DFT results

reaction RuO(tmm)* → RuO* + tmm* on Ru(10-15), tmm: trimethylenemethane
functional: optB88-vdW//rev-vdW-DF2
remark: the same calculation in rev-vdW-DF2 missed its lab check
energy barrier for the surface reaction from the adsorbed initial state: 0.62 eV

SiH3N(CH3)2 adsorbate on NbSi2(10-12), Si-terminated
functional: optB88-vdW//rev-vdW-DF2
remark: the same calculation in rev-vdW-DF2 missed its lab check; some starts fell apart, so it may be short-lived
E_ads (negative if bound): -1.52 eV
E_f (vs. CH4(g), NH3(g), SiH4(g), H2(g)): 0.05 eV

loss of F⁺ from gas-phase SnF3Br⁺ leaving neutral SnF2Br
functional: ωB97M-V//ωB97X-D3(BJ)
remark: not checked against measurements
energy change on dissociation at 0 K: 10.40 eV

amorphous Si3N4 film surface with NH2 and NH site densities of 4.3 and 4.3 nm⁻², respectively, reaction N-H* + HfCl4 → N-HfCl3* + HCl at a full inhibitor layer of butylamine (bound by BuNH2 → C4H11N*; 1.7 per nm²), A = 1.16 nm², P = 10 Pa
functional: transition-state theory on rev-vdW-DF2//r²SCAN+rVV10
remark: not checked against measurements; its edge-sharing tetrahedra may be unusually reactive; no saddle was found; one patch of a glass that a learned potential made; the products lie above the transition state; the slab has a lower form; with estimated vibrations
log10 of the reactive sticking probability at 250 °C: 0.0